* SrCaNi₂O₄ [I4/mmm, #139], (110) slab: r2SCAN meta-GGA surface energy 0.95 J/m2
* Ta2Co3Ni [R-3m], (01-15) surface: r2SCAN meta-GGA surface energy 2.80 J/m2
* FeCuGa [P63/mmc], (11-20) surface: r2SCAN meta-GGA surface energy 1.52 J/m2
* Zr₃S [Cm, #8], (101) slab: r2SCAN meta-GGA surface energy 1.13 J/m2
* MnTiO₄ [Pmn2₁, #31], (021) slab: r2SCAN+U (remark: may be polar) surface energy 1.13 J/m2
* Tc₂SBr₂Cl₄ [C2/m, #12], (201̄) slab: r2SCAN+rVV10 surface energy 0.19 J/m2
* Mn₄Rh₂IrGa [I4̄m2, #119], (112) slab: r2SCAN meta-GGA surface energy 1.88 J/m2
* CsRbCu₄F₁₂ [P2₁, #4], (101) slab: r2SCAN+rVV10 (remark: may be polar) surface energy 0.55 J/m2
* Al₂Ge₂O₇ [P1̄, #2], (011) slab: r2SCAN meta-GGA surface energy 1.36 J/m2
* ScIr3B [Pm-3m], (100) surface: r2SCAN meta-GGA surface energy 2.16 J/m2
* Zn₉Be₂Mn₂As₂Te₁₀ [P3m1, #156], (101̄0) slab: r2SCAN+rVV10 surface energy 0.73 J/m2
* Co₂ZrGe [Fm3̄m, #225], (110) slab: r2SCAN meta-GGA surface energy 1.99 J/m2
* ThMn2B2 [I4/mmm], (105) surface: r2SCAN meta-GGA surface energy 1.91 J/m2
* VN [P6₃/mmc, #194], (202̄1) slab: r2SCAN meta-GGA surface energy 2.92 J/m2
* Cd2Ru2O7 [Fd-3m], (111) surface: r2SCAN meta-GGA (remark: may be polar) surface energy 1.22 J/m2
* Mn₃Ir [Cmcm, #63], (111) slab: r2SCAN meta-GGA surface energy 2.01 J/m2
* ScW₂Re₂C₄ [P3m1, #156], (011̄1) slab: r2SCAN meta-GGA surface energy 2.88 J/m2
* TiMn₃Co₈Si₄ [Pm3̄m, #221], (110) slab: r2SCAN meta-GGA surface energy 2.42 J/m2
* MgOs₂O₆ [P321, #150], (022̄1) slab: r2SCAN meta-GGA surface energy 1.71 J/m2
* Ti₃Ni₈Zn₅ [Pm3̄m, #221], (110) slab, NSP calculation: DFT (PBEsol) surface energy 1.87 J/m2
* Mn₂FeS₃ [P4/nmm, #129], (001) slab: DFT (PBEsol) surface energy 0.09 J/m2
* Nd₂NiHfAs₂F₄ [P3m1, #156], (101̄3) slab, NSP calculation: r2SCAN meta-GGA surface energy 1.14 J/m2
* Hf3TaGaSi [C2], (11-2) surface: r2SCAN meta-GGA surface energy 2.32 J/m2
* A15 Nb₃Al [Pm3̄n, #223], (211) slab: r2SCAN meta-GGA surface energy 2.12 J/m2